| crystal | symmetry | functional | result |
|---|---|---|---|
| tetragonal Ti₄AgZn₅ | P4/mmm | r²SCAN | Ti 3d orbital occupancy per atom 3.2; barycentre of the filled part of the Ti 3d band referenced to the Fermi energy -1.46 eV; Ag 4d orbital occupancy per atom 9.9; barycentre of the filled part of the Ag 4d band referenced to the Fermi energy -5.20 eV; Zn 3d orbital occupancy per atom 9.9; barycentre of the filled part of the Zn 3d band referenced to the Fermi energy -7.31 eV |
| triclinic Tl₂Pu₃TeO₁₂ | P1̄ | r2SCAN+U | Tl 6s orbital occupancy per atom 1.8; Tl 6s-band center vs. VBM (occupied states) -3.43 eV; Tl 6p orbital occupancy per atom 0.4; Tl 6p-band center vs. VBM (occupied states) -2.54 eV; Pu 6d orbital occupancy per atom 1.5; Pu 6d-band center vs. VBM (occupied states) -4.12 eV |
| tetragonal ScTi₂AlN | P4/mmm | r²SCAN | Sc 3d orbital occupancy per atom 1.9; barycentre of the filled part of the Sc 3d band referenced to the Fermi energy -2.41 eV; Ti 3d orbital occupancy per atom 2.8; barycentre of the filled part of the Ti 3d band referenced to the Fermi energy -2.03 eV; Al 3p orbital occupancy per atom 2.6; barycentre of the filled part of the Al 3p band referenced to the Fermi energy -2.39 eV |
| LiTl3U3Se8 | R-3m | r2SCAN+rVV10 | Tl 6s orbital occupancy per atom 1.9; Tl 6s-band center vs. VBM (occupied states) -4.96 eV; Tl 6p orbital occupancy per atom 0.9; U 6d orbital occupancy per atom 2.4; U 5f orbital occupancy per atom 2.9; U 5f-band center vs. VBM (occupied states) -0.87 eV |
| triclinic Gd₄Zr₃O₁₂ | P1 | r²SCAN | Gd 5d orbital occupancy per atom 1.2; Gd 5d-band center vs. VBM (occupied states) -2.45 eV; Gd 4f orbital occupancy per atom 7.1; Gd 4f-band center vs. VBM (occupied states) -1.90 eV; Zr 4d orbital occupancy per atom 1.7; Zr 4d-band center vs. VBM (occupied states) -2.91 eV |
| monoclinic Ba₂Sr₃Ag₄ | P2₁/c | r²SCAN | Ba 5p orbital occupancy per atom 6.0; barycentre of the filled part of the Ba 5p band referenced to the Fermi energy -14.54 eV; Ag 4d orbital occupancy per atom 9.9; barycentre of the filled part of the Ag 4d band referenced to the Fermi energy -5.00 eV |
| tetragonal Cs₂Hg₂SnI₄ | I4/mmm | r2SCAN+rVV10 | Sn 5p orbital occupancy per atom 2.0; I 5p orbital occupancy per atom 5.5; barycentre of the filled part of the I 5p band referenced to the Fermi energy -2.57 eV |
| hexagonal Zr₅GaSi₃ | P6₃/mcm | r²SCAN | Si 3p orbital occupancy per atom 3.0; barycentre of the filled part of the Si 3p band referenced to the Fermi energy -2.54 eV |
| monoclinic C₁₃H₉FN₂O₄ | P2₁ | r2SCAN+rVV10 | N 2p orbital occupancy per atom 3.7; N 2p-band center vs. VBM (occupied states) -5.66 eV; F 2p orbital occupancy per atom 5.3; F 2p-band center vs. VBM (occupied states) -5.02 eV |
| trigonal RbPbMn₂I₈ | P3̄ | r2SCAN+U+rVV10 | Rb 4p orbital occupancy per atom 6.0; barycentre of the filled part of the Rb 4p band referenced to the Fermi energy -10.49 eV; Pb 6s orbital occupancy per atom 1.9; barycentre of the filled part of the Pb 6s band referenced to the Fermi energy -7.18 eV; Pb 6p orbital occupancy per atom 1.7; Mn 3d orbital occupancy per atom 5.3 |
| Rb2Pt3USe6 | Fmmm | r2SCAN+rVV10 | Rb 4p orbital occupancy per atom 6.0; Rb 4p-band center vs. VBM (occupied states) -11.47 eV; Pt 5d orbital occupancy per atom 8.7; Pt 5d-band center vs. VBM (occupied states) -3.07 eV; U 6d orbital occupancy per atom 2.5; U 5f orbital occupancy per atom 2.9 |
| NaLiHgO2 | P3m1 | r²SCAN | Hg 5d orbital occupancy per atom 9.9; Hg 5d-band center vs. VBM (occupied states) -5.53 eV; O 2p orbital occupancy per atom 5.2; O 2p-band center vs. VBM (occupied states) -1.54 eV |
| BaSr8Ca2 | C2/m | r²SCAN | Ba 5p orbital occupancy per atom 6.0; barycentre of the filled part of the Ba 5p band referenced to the Fermi energy -14.79 eV |
| tetragonal SmFe₂Ge₂ | I4/mmm | r²SCAN | Sm 5d orbital occupancy per atom 2.3; barycentre of the filled part of the Sm 5d band referenced to the Fermi energy -2.64 eV; Fe 3d orbital occupancy per atom 6.7; barycentre of the filled part of the Fe 3d band referenced to the Fermi energy -2.72 eV; Ge 4s orbital occupancy per atom 1.4; barycentre of the filled part of the Ge 4s band referenced to the Fermi energy -9.24 eV |
| tetragonal Sr₂Cu₄GeSi₃ | P4̄m2 | r²SCAN | Si 3p orbital occupancy per atom 3.4; barycentre of the filled part of the Si 3p band referenced to the Fermi energy -2.77 eV |
| RbZn2AsH2 | Cmcm | r²SCAN | Rb 4p orbital occupancy per atom 6.0; Rb 4p-band center vs. VBM (occupied states) -11.44 eV; Zn 3d orbital occupancy per atom 10; Zn 3d-band center vs. VBM (occupied states) -7.07 eV; As 4s orbital occupancy per atom 1.8; As 4s-band center vs. VBM (occupied states) -9.63 eV |
| tetragonal Sc₂Mn₂Ge₂C | I4/mmm | r²SCAN | Sc 3d orbital occupancy per atom 1.9; barycentre of the filled part of the Sc 3d band referenced to the Fermi energy -2.20 eV; Mn 3d orbital occupancy per atom 5.5; barycentre of the filled part of the Mn 3d band referenced to the Fermi energy -3.24 eV; Ge 4s orbital occupancy per atom 1.5; barycentre of the filled part of the Ge 4s band referenced to the Fermi energy -9.03 eV |
| tetragonal Zr₂Rh₄Pd₂B | I4/mmm | r²SCAN | B 2p orbital occupancy per atom 2.4; barycentre of the filled part of the B 2p band referenced to the Fermi energy -4.91 eV |
| rhombohedral Hf₃Co₇Ni₂ | R3̄m | r²SCAN | Hf 5d orbital occupancy per atom 3.2; barycentre of the filled part of the Hf 5d band referenced to the Fermi energy -2.82 eV; Co 3d orbital occupancy per atom 7.8; barycentre of the filled part of the Co 3d band referenced to the Fermi energy -2.61 eV; Ni 3d orbital occupancy per atom 8.8; barycentre of the filled part of the Ni 3d band referenced to the Fermi energy -2.15 eV |
| orthorhombic Y₂IrSi₃ | Fmmm | r²SCAN | Y 4d orbital occupancy per atom 2.0; barycentre of the filled part of the Y 4d band referenced to the Fermi energy -2.67 eV; Ir 5d orbital occupancy per atom 8.2; barycentre of the filled part of the Ir 5d band referenced to the Fermi energy -2.86 eV; Si 3p orbital occupancy per atom 3.0; barycentre of the filled part of the Si 3p band referenced to the Fermi energy -3.52 eV |
| triclinic K₂ZnCr₄O₁₄·2H₂O | P1̄ | r²SCAN | O 2p orbital occupancy per atom 4.7; O 2p-band center vs. VBM (occupied states) -2.19 eV; H 1s orbital occupancy per atom 0.3; H 1s-band center vs. VBM (occupied states) -6.58 eV |
| rhombohedral Zr₆IrZn | R3̄ | r²SCAN | Zr 4d orbital occupancy per atom 3.2; barycentre of the filled part of the Zr 4d band referenced to the Fermi energy -1.55 eV; Ir 5d orbital occupancy per atom 7.9; barycentre of the filled part of the Ir 5d band referenced to the Fermi energy -3.06 eV; Zn 3d orbital occupancy per atom 9.9; barycentre of the filled part of the Zn 3d band referenced to the Fermi energy -6.90 eV |
| tetragonal Ca₂YSc | P4mm | r²SCAN | Y 4d orbital occupancy per atom 2.3; barycentre of the filled part of the Y 4d band referenced to the Fermi energy -0.77 eV; Sc 3d orbital occupancy per atom 1.8; barycentre of the filled part of the Sc 3d band referenced to the Fermi energy -0.64 eV |
| Rb5Te2Cl2 | Cmce | r2SCAN+rVV10 | Cl 3p orbital occupancy per atom 5.8; Cl 3p-band center vs. VBM (occupied states) -3.81 eV |